compound	system	functional	remark	shortest bond from adsorbate C to surface Mo [Å]	shortest bond from adsorbate H to surface Mo [Å]	longest C-H bond length within the adsorbate [Å]	C-C bond length within the adsorbate [Å]	C-I bond length within the adsorbate [Å]
CH2CH2I adsorbed on Mo(110) precovered with 1.1 PhMe per nm²	1.75 nm² cell	rev-vdW-DF2	an adsorbed state may be short-lived	2.29	2.12	1.14	1.50	2.27